Within transition-state theory on rev-vdW-DF2//r²SCAN+rVV10, the reaction N-[C3H7Cl2Si]* + MoO2Cl2 → N-MoOCl2(O[C3H7Cl2Si])* at a full inhibitor layer of trichloro(propyl)silane (bound by Si(nPr)Cl3 + H* → SiC3H7Cl2* + HCl; 2.6 per nm²), less one molecule per cell, on a-Si3N4 slab terminated by NH2 (4.3 nm⁻²) and NH (4.3 nm⁻²) (A = 1.16 nm², P = 10 Pa) (remark: not checked against measurements; an unconfirmed saddle; its edge-sharing tetrahedra may be unusually reactive; one patch of a glass that a learned potential made; the product can fall back, so it assumes a further step that takes 1 s; the slab has a lower form; with estimated vibrations) is found to have a log10(r_net / s⁻¹) per site at 250 °C, competing reactions neglected of -15.8, a log10(r_net / s⁻¹) per site at 400 °C, competing reactions neglected of -12.4 and a log10(r_net / s⁻¹) per site at 550 °C, competing reactions neglected of -12.0.
Within transition-state theory on r²SCAN+rVV10, the reaction Co(CO)3(NO) → Co(CO)3* + NO* on bare (111) face of copper (A = 0.88 nm², P = 10 Pa) (remark: this method missed its lab check on sticking probabilities; a structure isn't fully relaxed; the product can fall back, so it assumes a further step that takes 1 s; with estimated vibrations) is found to have a log10(r_net / s⁻¹) per site at 150 °C, competing reactions neglected of 2.5, a log10(r_net / s⁻¹) per site at 250 °C, competing reactions neglected of -0.4, a log10(r_net / s⁻¹) per site at 350 °C, competing reactions neglected of -2.4 and a log10(r_net / s⁻¹) per site at 450 °C, competing reactions neglected of -3.8.
The reaction O-H* + Ru(acac)3 → O-Ru(acac)2* + Hacac (Ru(acac)3 = tris(acetylacetonato)ruthenium) at a full inhibitor layer of acetic acid (bound by AcOH + OH* → C2H3O2* + H2O; 0.7 per nm²) on methylated a-SiO2 (SiOCH model) with 2.8 Si-CH3 and 1.4 OH per nm² (A = 1.45 nm², P = 10 Pa) was studied in transition-state theory on optB88-vdW//r²SCAN+rVV10 (remark: not checked against measurements; crowded by its periodic images; one patch of a glass that a learned potential made; the slab may have a lower form; with estimated vibrations), where its log10(r_net / s⁻¹) per site at 150 °C, competing reactions neglected equals -17.8, its log10(r_net / s⁻¹) per site at 250 °C, competing reactions neglected equals -14.9 and its log10(r_net / s⁻¹) per site at 350 °C, competing reactions neglected equals -13.2.
The reaction [C5H7O2]* + Ru(tmm)(CO)3 → [C5H7O2]Ru(tmm)(CO)2* + CO (Ru(tmm)(CO)3 = tricarbonyl(trimethylenemethane)ruthenium) at a full inhibitor layer of acetylacetone (enol) (bound by Hacac → C5H7O2* + ½ H2; 2.5 per nm²), less one molecule per cell, on bare (0001) face of ruthenium (A = 1.57 nm², P = 10 Pa) was studied in transition-state theory on optB88-vdW//r²SCAN+rVV10 (remark: not checked against measurements; from a constrained structure, not a true saddle; other bonds change too; the top may be a constrained point on the way into the layer; with estimated vibrations), where its log10(r_net / s⁻¹) per site at 150 °C, competing reactions neglected equals -3.2, its log10(r_net / s⁻¹) per site at 250 °C, competing reactions neglected equals -2.7 and its log10(r_net / s⁻¹) per site at 350 °C, competing reactions neglected equals -2.4.
The reaction C4H12NOSi* + H2O → C4H13NOSi + OH* at a full inhibitor layer of bis(dimethylamino)dimethylsilane (bound by SiMe2(NMe2)2 + H* → SiC4H12N* + C2H7N; 3.1 per nm²) on amorphous Ta2O5 with 4.7 OH per nm² (1.27 nm² cell, gas at 10 Pa) was studied in transition-state theory on HSE06-D3(BJ)//r²SCAN+rVV10 (remark: r2SCAN+rVV10 missed its lab check on layers' densities and losses; a lower path may exist; one patch of a glass that a learned potential made; the loss may only thin the layer; the products lie above the transition state; the slab has a lower form), where its log10(r_net / s⁻¹) per site at 150 °C, competing reactions neglected equals -7.8, its log10(r_net / s⁻¹) per site at 250 °C, competing reactions neglected equals -4.8, its log10(r_net / s⁻¹) per site at 350 °C, competing reactions neglected equals -2.9 and its log10(r_net / s⁻¹) per site at 450 °C, competing reactions neglected equals -1.7.
Within transition-state theory on ωB97M-V//r²SCAN+rVV10, the reaction [C2H5O]* + Mo(cht)(CO)3 → [C2H5O]Mo(cht)(CO)2* + CO (Mo(cht)(CO)3 = tricarbonyl(cycloheptatriene)molybdenum) at a full inhibitor layer of ethanol (bound by EtOH + OH* → C2H5O* + H2O; 5.4 per nm²) on a-Al2O3 with a surface OH coverage of 7.2 per nm² (A = 1.11 nm², P = 10 Pa) (remark: not checked against measurements; a spectator ligand has slipped on or left its metal; an unconfirmed saddle; one patch of a glass that a learned potential made; the separated products may be too high; the slab has a lower form; with estimated vibrations) is found to have a log10(r_net / s⁻¹) per site at 150 °C, competing reactions neglected of -21.0, a log10(r_net / s⁻¹) per site at 250 °C, competing reactions neglected of -17.4 and a log10(r_net / s⁻¹) per site at 350 °C, competing reactions neglected of -14.9.
The reaction HfCp(NMe2)3 → C11H22HfN3* + H* (by C-H scission; HfCp(NMe2)3 = (cyclopentadienyl)tris(dimethylamido)hafnium) at a full inhibitor layer of hexafluoroacetylacetone (enol) (bound by Hhfac → C5HO2F6* + ½ H2; 2.0 per nm²) on bare (110) face of tungsten (A = 1.48 nm², P = 10 Pa) was studied in transition-state theory on rev-vdW-DF2//r²SCAN+rVV10 (remark: not checked against measurements; a product has no bond to the surface, and might desorb; assumes that the H is carried off; with estimated vibrations), where its log10(r_net / s⁻¹) per site at 150 °C, competing reactions neglected equals -2.5, its log10(r_net / s⁻¹) per site at 250 °C, competing reactions neglected equals -3.4 and its log10(r_net / s⁻¹) per site at 350 °C, competing reactions neglected equals -4.0.
Within transition-state theory on r²SCAN+rVV10, the reaction Si-H* + HfCp(OMe)3 → Si-Hf(C5H5)(OMe)2* + MeOH (HfCp(OMe)3 = (cyclopentadienyl)trimethoxohafnium) on Si(100) (2×1) reconstructed surface with every dimer atom capped by one H (A = 1.18 nm², P = 10 Pa) (remark: this method missed its lab check on sticking probabilities; with estimated vibrations) is found to have a log10(r_net / s⁻¹) per site at 150 °C, competing reactions neglected of -12.1, a log10(r_net / s⁻¹) per site at 250 °C, competing reactions neglected of -10.6, a log10(r_net / s⁻¹) per site at 350 °C, competing reactions neglected of -9.6 and a log10(r_net / s⁻¹) per site at 450 °C, competing reactions neglected of -8.8.
The reaction O-H* + MoO2Cl2 → O-MoOCl2(OH)* on amorphous MoO3 with 4.1 OH per nm² (a model of molybdenum's native oxide) (1.46 nm² cell, gas at 10 Pa) was studied in transition-state theory on ωB97M-V//r²SCAN+rVV10 (remark: r2SCAN+rVV10 missed its lab check on sticking probabilities; an approximate top, which may be no true saddle; one patch of a glass that a learned potential made; the product can fall back, so it assumes a further step that takes 1 s; with estimated vibrations), where its log10(r_net / s⁻¹) per site at 150 °C, competing reactions neglected equals -15.6, its log10(r_net / s⁻¹) per site at 250 °C, competing reactions neglected equals -15.2, its log10(r_net / s⁻¹) per site at 350 °C, competing reactions neglected equals -14.9 and its log10(r_net / s⁻¹) per site at 450 °C, competing reactions neglected equals -14.7.
The reaction [C6H6N]* + Ru(tmm)(CO)3 → [C6H6N]Ru(tmm)(CO)2* + CO (Ru(tmm)(CO)3 = tricarbonyl(trimethylenemethane)ruthenium) at a full inhibitor layer of aniline (bound by aniline + OH* → C6H6N* + H2O; 2.7 per nm²), less one molecule per cell, on a-TiO2 with a surface OH coverage of 4.1 per nm² (A = 1.46 nm², P = 10 Pa) was studied in transition-state theory on optB88-vdW//r²SCAN+rVV10 (remark: not checked against measurements; from a constrained structure, not a true saddle; one patch of a glass that a learned potential made; with estimated vibrations), where its log10(r_net / s⁻¹) per site at 150 °C, competing reactions neglected equals -12.7, its log10(r_net / s⁻¹) per site at 250 °C, competing reactions neglected equals -10.4 and its log10(r_net / s⁻¹) per site at 350 °C, competing reactions neglected equals -8.9.
The reaction O-H* + HfCp2Cl2 → O-Hf(C5H5)2Cl* + HCl (HfCp2Cl2 = dichlorobis(cyclopentadienyl)hafnium) on Cu native-oxide surrogate, Cu2O(100) with 5.6 bridging OH per square nanometer (A = 1.43 nm², P = 10 Pa) was studied in transition-state theory on optB88-vdW//r²SCAN+rVV10 (remark: r2SCAN+rVV10 missed its lab check on sticking probabilities), where its log10(r_net / s⁻¹) per site at 150 °C, competing reactions neglected equals 4.1, its log10(r_net / s⁻¹) per site at 250 °C, competing reactions neglected equals 3.8, its log10(r_net / s⁻¹) per site at 350 °C, competing reactions neglected equals 3.1 and its log10(r_net / s⁻¹) per site at 450 °C, competing reactions neglected equals 2.5.
Within transition-state theory on r²SCAN+rVV10, the reaction Ru(dmpd)2 → Ru(dmpd)* + dmpd* (Ru(dmpd)2 = bis(2,4-dimethylpentadienyl)ruthenium) on a-HfO2 with a surface OH coverage of 6.7 per nm² (A = 1.19 nm², P = 10 Pa) (remark: this method missed its lab check on sticking probabilities; a lower path may exist; crowded by its periodic images; one patch of a glass that a learned potential made; other bonds change too; the product can fall back, so it assumes a further step that takes 1 s; the saddle may be that of another motion; with estimated vibrations) is found to have a log10(r_net / s⁻¹) per site at 150 °C, competing reactions neglected of -30.5, a log10(r_net / s⁻¹) per site at 250 °C, competing reactions neglected of -25.4, a log10(r_net / s⁻¹) per site at 350 °C, competing reactions neglected of -23.6 and a log10(r_net / s⁻¹) per site at 450 °C, competing reactions neglected of -22.3.
The reaction SiH4 → SiH3* + H* on Ge(100) (2×1) reconstructed surface with every dimer atom capped by one H (A = 1.28 nm², P = 10 Pa) was studied in transition-state theory on HSE06-D3(BJ)//r²SCAN+rVV10 (remark: r2SCAN+rVV10 missed its lab check on sticking probabilities; the product can fall back, so it assumes a further step that takes 1 s; with estimated vibrations), where its log10(r_net / s⁻¹) per site at 150 °C, competing reactions neglected equals -17.3, its log10(r_net / s⁻¹) per site at 250 °C, competing reactions neglected equals -13.4, its log10(r_net / s⁻¹) per site at 350 °C, competing reactions neglected equals -10.7 and its log10(r_net / s⁻¹) per site at 450 °C, competing reactions neglected equals -9.1.
The reaction MoO2Cl2 → MoO2Cl* + Cl* at a full inhibitor layer of trichloro(propyl)silane (bound by Si(nPr)Cl3 → SiC3H7* + 3 Cl*; 2.0 per nm²), less one molecule per cell, on bare (110) face of molybdenum (A = 1.54 nm², P = 10 Pa) was studied in transition-state theory on rev-vdW-DF2//r²SCAN+rVV10 (remark: not checked against measurements; an unconfirmed saddle; the inhibitors move aside, over an unknown barrier; the product can fall back, so it assumes a further step that takes 1 s; the reference layer relaxed to a lower form; with estimated vibrations), where its log10(r_net / s⁻¹) per site at 250 °C, competing reactions neglected equals 2.4, its log10(r_net / s⁻¹) per site at 400 °C, competing reactions neglected equals 1.9 and its log10(r_net / s⁻¹) per site at 550 °C, competing reactions neglected equals 1.6.
The reaction Ru(chd)(CO)3 → C9H7O3Ru* + H* (by C-H scission, on the surface's metal atoms; Ru(chd)(CO)3 = tricarbonyl(1,3-cyclohexadiene)ruthenium) at a full inhibitor layer of pyridine (bound by pyridine → C5H4N* + ½ H2; 4.5 per nm²) on clean (100)-oriented TiN surface (A = 1.78 nm², P = 10 Pa) was studied in transition-state theory on rev-vdW-DF2//r²SCAN+rVV10 (remark: not checked against measurements; from a constrained structure, not a true saddle; its electronic state is in doubt; the final products' energy is unknown; with estimated vibrations), where its log10(r_net / s⁻¹) per site at 150 °C, competing reactions neglected equals -39.0, its log10(r_net / s⁻¹) per site at 250 °C, competing reactions neglected equals -31.9 and its log10(r_net / s⁻¹) per site at 350 °C, competing reactions neglected equals -27.0.
The reaction Ge-H* + AsH3 → Ge-AsH2* + H2 on Si0.5Ge0.5(100)-(2×1), with one H on each dimer atom (1.22 nm² cell, gas at 10 Pa) was studied in transition-state theory on rev-vdW-DF2//r²SCAN+rVV10 (remark: this method missed its lab check on sticking probabilities; one random arrangement of the alloy; with estimated vibrations), where its log10(r_net / s⁻¹) per site at 150 °C, competing reactions neglected equals -15.6, its log10(r_net / s⁻¹) per site at 250 °C, competing reactions neglected equals -12.3, its log10(r_net / s⁻¹) per site at 350 °C, competing reactions neglected equals -10.0 and its log10(r_net / s⁻¹) per site at 450 °C, competing reactions neglected equals -8.3.
The reaction [C5H14NSi]* + MoO2Cl2 → Cl* + [C5H14NSi]MoO2Cl* at a full inhibitor layer of (dimethylamino)trimethylsilane (bound by SiMe3(NMe2) → SiC5H14N* + ½ H2; 1.8 per nm²) on bare (111) face of platinum (A = 1.67 nm², P = 10 Pa) was studied in transition-state theory on optB88-vdW//r²SCAN+rVV10 (remark: not checked against measurements; from a constrained structure, not a true saddle; the product can fall back, so it assumes a further step that takes 1 s; the top may be a constrained point on the way into the layer; with estimated vibrations), where its log10(r_net / s⁻¹) per site at 250 °C, competing reactions neglected equals -8.2, its log10(r_net / s⁻¹) per site at 400 °C, competing reactions neglected equals -9.3 and its log10(r_net / s⁻¹) per site at 550 °C, competing reactions neglected equals -9.9.
Within transition-state theory on HSE06-D3(BJ)//r²SCAN+rVV10, the reaction [C2H3O2]* + MoO2Cl2 → Cl* + [C2H3O2]MoO2Cl* at a full inhibitor layer of acetic acid (bound by AcOH + OH* → C2H3O2* + H2O; 4.5 per nm²), less one molecule per cell, on hydroxylated m-ZrO2(-111) surface (4.5 bridging OH/nm²) (A = 1.33 nm², P = 10 Pa) (remark: not checked against measurements; from a constrained structure, not a true saddle; in the adsorbed product the ligand only bridges to the surface; the constraint may raise the top; the product can fall back, so it assumes a further step that takes 1 s; with estimated vibrations) is found to have a log10(r_net / s⁻¹) per site at 250 °C, competing reactions neglected of -13.0, a log10(r_net / s⁻¹) per site at 400 °C, competing reactions neglected of -10.1 and a log10(r_net / s⁻¹) per site at 550 °C, competing reactions neglected of -9.9.